First-principles data

r²SCAN+rVV10 shifted to the HSE06 gap run on Cs2LiAlBi2 in Ibam finished: refractive index n (λ → ∞) = 2.97, electronic dielectric constant = 8.82, refractive index at 589 nm = 3.68, double refraction at long wavelengths = 0.280, Δn at 589 nm = 0.326, lowest photon energy with direct absorption coefficient α_dir ≥ 1 μm⁻¹ = 1.47 eV
r²SCAN shifted to the HSE06 gap run on monoclinic Cl6 Li4 Zn1 in #9 finished: refractive index n (λ → ∞) = 1.63, electronic dielectric constant = 2.66, refractive index at 589 nm = 1.65, double refraction at long wavelengths = 0.015, Δn at 589 nm = 0.016, νd = 48
r²SCAN+U shifted to the HSE06 gap run on orthorhombic Cr1 F8 In1 Na2 in #65 finished: refractive index n (λ → ∞) = 1.44, electronic dielectric constant = 2.08, refractive index at 589 nm = 1.45, double refraction at long wavelengths = 0.051, Δn at 589 nm = 0.054, νd = 73
r²SCAN+rVV10 shifted to the HSE06 gap run on monoclinic Na2 P1 S1 Se2 in #12 finished: refractive index n (λ → ∞) = 2.16, electronic dielectric constant = 4.65, refractive index at 589 nm = 2.26, double refraction at long wavelengths = 0.220, Δn at 589 nm = 0.253, νd = 15
r²SCAN shifted to the HSE06 gap run on monoclinic N5 Na5 V2 in #12 finished: refractive index n (λ → ∞) = 2.42, electronic dielectric constant = 5.84, refractive index at 589 nm = 2.66, double refraction at long wavelengths = 0.329, Δn at 589 nm = 0.473, lowest photon energy with direct absorption coefficient α_dir ≥ 1 μm⁻¹ = 2.89 eV
r²SCAN shifted to the HSE06 gap run on triclinic Ba1 Hf15 O31 in #1 finished: refractive index n (λ → ∞) = 2.07, electronic dielectric constant = 4.27, refractive index at 589 nm = 2.10, double refraction at long wavelengths = 0.052, Δn at 589 nm = 0.056, νd = 45
r²SCAN shifted to the HSE06 gap run on Ca2PaPuO8 in Cmmm finished: refractive index n (λ → ∞) = 2.11, electronic dielectric constant = 4.46, refractive index at 589 nm = 2.22, double refraction at long wavelengths = 0.314, Δn at 589 nm = 0.390, lowest photon energy with direct absorption coefficient α_dir ≥ 1 μm⁻¹ = 2.73 eV
r²SCAN shifted to the HSE06 gap run on Ag2MgCr2O8 in Amm2 finished: refractive index n (λ → ∞) = 2.32, electronic dielectric constant = 5.37, refractive index at 589 nm = 2.57, double refraction at long wavelengths = 0.182, Δn at 589 nm = 0.279, lowest photon energy with direct absorption coefficient α_dir ≥ 1 μm⁻¹ = 2.52 eV
r²SCAN shifted to the HSE06 gap with spin–orbit coupling run on trigonal Au3 Fr1 S2 in #164 finished: refractive index n (λ → ∞) = 2.44, electronic dielectric constant = 5.97, refractive index at 589 nm = 2.65, double refraction at long wavelengths = 0.244, Δn at 589 nm = 0.357, lowest photon energy with direct absorption coefficient α_dir ≥ 1 μm⁻¹ = 2.60 eV
r²SCAN+rVV10 shifted to the HSE06 gap run on triclinic I2 Pd1 S6 in #2 finished: refractive index n (λ → ∞) = 2.71, electronic dielectric constant = 7.32, refractive index at 589 nm = 3.13, double refraction at long wavelengths = 0.461, Δn at 589 nm = 0.724, lowest photon energy with direct absorption coefficient α_dir ≥ 1 μm⁻¹ = 1.89 eV
r²SCAN+rVV10 shifted to the HSE06 gap run on orthorhombic Al1 Cs2 Na1 Sb2 in #72 finished: refractive index n (λ → ∞) = 2.68, electronic dielectric constant = 7.17, refractive index at 589 nm = 3.33, double refraction at long wavelengths = 0.192, Δn at 589 nm = 0.488, lowest photon energy with direct absorption coefficient α_dir ≥ 1 μm⁻¹ = 1.98 eV
r²SCAN shifted to the HSE06 gap run on monoclinic O8 Pt1 S2 Sr1 in #12 finished: refractive index n (λ → ∞) = 1.69, electronic dielectric constant = 2.87, refractive index at 589 nm = 1.71, double refraction at long wavelengths = 0.103, Δn at 589 nm = 0.112, νd = 52
r²SCAN+rVV10 shifted to the HSE06 gap run on orthorhombic Li1 Rb2 Sb2 Ti1 in #72 finished: refractive index n (λ → ∞) = 2.64, electronic dielectric constant = 6.95, refractive index at 589 nm = 3.27, double refraction at long wavelengths = 0.444, Δn at 589 nm = 1.017, lowest photon energy with direct absorption coefficient α_dir ≥ 1 μm⁻¹ = 1.46 eV
r²SCAN shifted to the HSE06 gap run on PtScF7 in P21/c finished: refractive index n (λ → ∞) = 1.70, electronic dielectric constant = 2.87, refractive index at 589 nm = 1.72, double refraction at long wavelengths = 0.015, Δn at 589 nm = 0.016, νd = 41
r²SCAN+rVV10 shifted to the HSE06 gap run on triclinic C16H13BrN2O2 in #2 finished: refractive index n (λ → ∞) = 1.77, electronic dielectric constant = 3.12, refractive index at 589 nm = 1.81, double refraction at long wavelengths = 0.164, Δn at 589 nm = 0.183, νd = 27
r²SCAN+rVV10 shifted to the HSE06 gap run on triclinic C18H13BrSe in #2 finished: refractive index n (λ → ∞) = 1.95, electronic dielectric constant = 3.79, refractive index at 589 nm = 2.04, double refraction at long wavelengths = 0.382, Δn at 589 nm = 0.465, νd = 11
r²SCAN+rVV10 shifted to the HSE06 gap run on triclinic C35H38O5 in #1 finished: refractive index n (λ → ∞) = 1.73, electronic dielectric constant = 3.01, refractive index at 589 nm = 1.77, double refraction at long wavelengths = 0.140, Δn at 589 nm = 0.154, νd = 30
r²SCAN+rVV10 shifted to the HSE06 gap run on monoclinic cesium tetrachloroaurate (CsAuCl4) in #15 finished: refractive index n (λ → ∞) = 1.92, electronic dielectric constant = 3.68, refractive index at 589 nm = 2.01, double refraction at long wavelengths = 0.256, Δn at 589 nm = 0.324, νd = 12
r²SCAN shifted to the HSE06 gap run on tetragonal Na4 O5 Se1 in #79 finished: refractive index n (λ → ∞) = 1.67, electronic dielectric constant = 2.80, refractive index at 589 nm = 1.70, double refraction at long wavelengths = 0.116, Δn at 589 nm = 0.131, νd = 31
r²SCAN shifted to the HSE06 gap run on monoclinic C2 O2 Rb1 in #12 finished: refractive index n (λ → ∞) = 1.71, electronic dielectric constant = 2.92, refractive index at 589 nm = 1.76, double refraction at long wavelengths = 0.394, Δn at 589 nm = 0.452, νd = 19
r²SCAN+U+rVV10 shifted to the HSE06 gap run on trigonal Ca1 Cl6 Cr1 K1 in #163 finished: refractive index n (λ → ∞) = 1.70, electronic dielectric constant = 2.90, refractive index at 589 nm = 1.73, double refraction at long wavelengths = 0.018, Δn at 589 nm = 0.020, νd = 30
r²SCAN+U+rVV10 shifted to the HSE06 gap run on trigonal Br6 Mn1 Na1 Tl1 in #149 finished: refractive index n (λ → ∞) = 2.31, electronic dielectric constant = 5.32, refractive index at 589 nm = 2.47, double refraction at long wavelengths = 0.005, Δn at 589 nm = 0.288, lowest photon energy with direct absorption coefficient α_dir ≥ 1 μm⁻¹ = 1.51 eV
r²SCAN shifted to the HSE06 gap run on PbGaNpO5 in C2/c finished: refractive index n (λ → ∞) = 2.06, electronic dielectric constant = 4.23, refractive index at 589 nm = 2.11, double refraction at long wavelengths = 0.073, Δn at 589 nm = 0.081, νd = 22
r²SCAN shifted to the HSE06 gap run on Cs2MnFe(CN)6 in Fm-3m finished: refractive index n (λ → ∞) = 1.76, electronic dielectric constant = 3.08, refractive index at 589 nm = 1.79, νd = 34, lowest photon energy with direct absorption coefficient α_dir ≥ 1 μm⁻¹ = 5.27 eV, calculated optical absorption onset relative to Eg = 0.42 eV